First-principles data

Task: estimate the DFT-PBEsol result for the (001) surface of PbI2 in P42/mnm (11.8 Å film).
Answer: surface formation energy 0.19 J m-2

Q: What does vdW-DF-cx give for a (001)-oriented surface of rutile vanadium dioxide in P4_2/mnm, no. 136 (slab thickness = 7.0 Å) (remark: doubtful: it includes the strain energy of another functional's geometry)?
A: The surface formation energy is 1.70 J m-2.

Task: estimate the DFT-PBEsol result for a (001)-oriented surface of NbW2 in I4/mmm, no. 139 (slab thickness = 19.4 Å) (remark: doubtful: it includes the strain energy of another functional's geometry).
Answer: surface formation energy 4.63 J m-2

Task: estimate the rigid-ion Morse (force field) result for a (010)-oriented surface of monoclinic zirconium oxide in P2_1/c, no. 14 (slab thickness = 7.8 Å).
Answer: surface formation energy 3.82 J m-2
In the lab, ZrO2 (monoclinic, P21/c) shows a mean surface energy of 3.4 J/m² (surface enthalpy, anhydrous surface, averaged over facets, calorimetry on nanoparticles).

Task: estimate the MACE-MPA-0 (machine-learned potential) result for the (110) surface of rock-salt RbBr in Fm-3m (14.5 Å film).
Answer: surface formation energy 0.25 J m-2

Q: What does DFT-PBEsol give for a (10-11)-oriented surface of α-quartz germanium oxide in P3_221, no. 154 (slab thickness = 10.5 Å) (remark: doubtful: it includes the strain energy of another functional's geometry)?
A: The surface formation energy is 1.24 J m-2.

Q: What does DFT-PBE give for the (010) surface of Al6P2As3Sb in Cm (18.2 Å film)?
A: The surface formation energy is 0.64 J m-2.

Task: estimate the DFT (r2SCAN) result for a (010)-oriented surface of TiTaGe2 in Amm2, no. 38 (slab thickness = 9.0 Å) (remark: doubtful: it includes the strain energy of another functional's geometry).
Answer: surface formation energy 1.68 J m-2